- interstitial C near SiO2 on the (0001) and (000-1) faces of 4H-SiC, 0.9 Å into the amorphous SiO2 from interface 2, the C face, (000-1), of 4H-SiC against SiO2, bonded to 2 O + 1 Si at charge +1, bonded to 2 O + 2 Si at charge -2: HSE06 hybrid DFT (remark: one site in one model; the defect moves or rebonds away from this site; this method missed its lab check) A_iso(C-13) at the site of maximum spin density, q = +1 70.4 MHz